DFT results

parallel-aligned WSe2 bilayer with the top layer shifted halfway from AbA BcB to AbA CaC stacking, 2 GPa out-of-plane compression, bottom-to-top site notation, anions capitalized
functional: optB86b-vdW
remark: not checked against measurements; sensitive to the choice of valence shells
energy (enthalpy) difference with respect to the AbA BcB configuration: 28.79 meV per unit cell
interlayer distance between facing atomic planes: 3.092 angstrom

a parallel bilayer of H-MoTe2 midway between AbA BcB and AbA CaC stacking, under a vertical pressure of 2 GPa, sites lettered from the bottom, anions in capitals
functional: r2SCAN+rVV10
remark: not checked against measurements
energy (enthalpy) difference with respect to the AbA BcB configuration: 35.78 meV per unit cell
interlayer distance between facing atomic planes: 3.427 angstrom

parallel-aligned MoSe2 bilayer with the top layer shifted halfway from AbA BcB to AbA CaC stacking, 2 GPa out-of-plane compression, bottom-to-top site notation, anions capitalized
functional: rev-vdW-DF2
remark: not checked against measurements; sensitive to the choice of valence shells
energy (enthalpy) difference with respect to the AbA BcB configuration: 30.85 meV per unit cell
interlayer distance between facing atomic planes: 3.058 angstrom

a parallel bilayer of WS2 midway between AbA BcB and AbA CaC stacking, under a vertical pressure of 0.5 GPa, sites lettered from the bottom, anions in capitals
functional: LDA
remark: not checked against measurements
energy (enthalpy) difference with respect to the AbA BcB configuration: 21.31 meV per unit cell
interlayer distance between facing atomic planes: 3.013 angstrom

parallel-aligned MoS2 bilayer with the top layer shifted halfway from AbA BcB to AbA CaC stacking, 2 GPa out-of-plane compression, bottom-to-top site notation, anions capitalized
functional: r2SCAN+rVV10
remark: not checked against measurements
energy (enthalpy) difference with respect to the AbA BcB configuration: 25.49 meV per unit cell
interlayer distance between facing atomic planes: 3.000 angstrom